Crystal	Symmetry	Case	Functional	Result	lab value
LiAl2SbTe2	I-4m2, no. 119	-	r2SCAN+D4	calculated density 4.12 g/cc; energy above the lowest-energy combination of other phases 18 meV/atom	-
NaPt8	P-3m1	-	DFT-r2SCAN	calculated density 19.12 g/cc; energy above the lowest-energy combination of other phases 53 meV/atom; crystal binding energy relative to isolated atoms 5.26 eV atom⁻¹; electronic DOS g(EF) 1.29 per eV per atom	-
Hf4Sn2N3	C2/m, no. 12	-	DFT-r2SCAN	calculated density 11.78 g/cc; crystal binding energy relative to isolated atoms 6.43 eV atom⁻¹; electronic DOS g(EF) 0.265 per eV per atom	-
Na3InO3	Pnma, no. 62	-	DFT-r2SCAN	calculated density 4.01 g/cc; energy above the lowest-energy combination of other phases 100 meV/atom; crystal binding energy relative to isolated atoms 3.58 eV atom⁻¹	-
Zn2Ga2S5	P1	-	DFT-r2SCAN	calculated density 3.85 g/cc; crystal binding energy relative to isolated atoms 3.47 eV atom⁻¹	-
Y2Pb3O2	I4/mmm, no. 139	-	DFT-r2SCAN	calculated density 8.94 g/cc; energy above the lowest-energy combination of other phases 44 meV/atom; crystal binding energy relative to isolated atoms 5.15 eV atom⁻¹; electronic DOS g(EF) 0.23 per eV per atom	-
NaTiAl2B4	P63/mmc	-	DFT-r2SCAN	calculated density 2.98 g/cc; crystal binding energy relative to isolated atoms 5.01 eV atom⁻¹; electronic DOS g(EF) 0.359 per eV per atom	-
Ca2Y2CuAu3Si4	P-3m1, no. 164	-	DFT-r2SCAN	calculated density 6.78 g/cc; energy above the lowest-energy combination of other phases 32 meV/atom; crystal binding energy relative to isolated atoms 4.53 eV atom⁻¹; electronic DOS g(EF) 0.27 per eV per atom	-
NiBe3	Immm, no. 71	-	DFT-r2SCAN	calculated density 4.28 g/cc; crystal binding energy relative to isolated atoms 4.31 eV atom⁻¹; electronic DOS g(EF) 0.209 per eV per atom	-
Sc3TaC3	C2/m, no. 12	-	r2SCAN+rVV10	calculated density 6.00 g/cc; energy above the lowest-energy combination of other phases 5 meV/atom; crystal binding energy relative to isolated atoms 7.04 eV atom⁻¹; electronic DOS g(EF) 0.25 per eV per atom	-
La2Y3Ge3	P63/mcm, no. 193	-	DFT-r2SCAN	calculated density 5.74 g/cc; energy above the lowest-energy combination of other phases 58 meV/atom; crystal binding energy relative to isolated atoms 4.82 eV atom⁻¹; electronic DOS g(EF) 0.55 per eV per atom	-
Bi16O7SF32	P1, no. 1	-	r2SCAN+rVV10	calculated density 8.62 g/cc; energy above the lowest-energy combination of other phases 25 meV/atom; crystal binding energy relative to isolated atoms 3.99 eV atom⁻¹	-
C3H3O3N3	C2/c	-	r2SCAN+rVV10	calculated density 1.88 g/cc; energy above the lowest-energy combination of other phases -12 meV/atom; crystal binding energy relative to isolated atoms 5.13 eV atom⁻¹	-
KNi4Sc16Ge4Te16	P-6m2, no. 187	-	r2SCAN+rVV10	calculated density 5.10 g/cc; crystal binding energy relative to isolated atoms 4.77 eV atom⁻¹; electronic DOS g(EF) 0.277 per eV per atom	-
Ni2TiSn	Fm-3m, no. 225	-	DFT-r2SCAN	calculated density 8.45 g/cc; energy above the lowest-energy combination of other phases 55 meV/atom; crystal binding energy relative to isolated atoms 4.74 eV atom⁻¹; electronic DOS g(EF) 0.58 per eV per atom	density 8.35 g/cm³ (AlCu2Mn type, powder, X-ray density)
Sc2Al2C3	R-3m	no spin	DFT-r2SCAN	calculated density 3.54 g/cc; crystal binding energy relative to isolated atoms 6.04 eV atom⁻¹	-
Zr2PtC	Cmcm, no. 63	-	DFT-PBEsol	calculated density 10.35 g/cc; energy above the lowest-energy combination of other phases 100 meV/atom; electronic DOS g(EF) 0.64 per eV per atom	-
Pd4AgHg3	P4/mmm	-	DFT-r2SCAN	calculated density 13.78 g/cc; energy above the lowest-energy combination of other phases -6 meV/atom; crystal binding energy relative to isolated atoms 2.80 eV atom⁻¹; electronic DOS g(EF) 0.26 per eV per atom	-
Pt2Te3	R-3, no. 148	-	DFT-r2SCAN	calculated density 10.24 g/cc; energy above the lowest-energy combination of other phases 117 meV/atom; crystal binding energy relative to isolated atoms 3.94 eV atom⁻¹; electronic DOS g(EF) 0.46 per eV per atom	-
Hg2ZnBeTe4	I-42m	-	r2SCAN+rVV10	calculated density 6.91 g/cc; energy above the lowest-energy combination of other phases 27 meV/atom; crystal binding energy relative to isolated atoms 2.42 eV atom⁻¹	-
Ba15LaAcSn15O48	P1, no. 1	nonmagnetic calculation	B3LYP	calculated density 6.95 g/cc	-
Si4O7S2	P1	-	DFT-r2SCAN	calculated density 2.23 g/cc; crystal binding energy relative to isolated atoms 5.89 eV atom⁻¹	-
ordered LiGa0.5Al1.5O2N	Pmc21, no. 26	-	r2SCAN+rVV10	calculated density 3.46 g/cc; energy above the lowest-energy combination of other phases 39 meV/atom; crystal binding energy relative to isolated atoms 5.58 eV atom⁻¹	-
ordered BaZr0.5Ti0.5S3	P21/c, no. 14	-	r2SCAN+rVV10	calculated density 4.29 g/cc; crystal binding energy relative to isolated atoms 5.41 eV atom⁻¹	-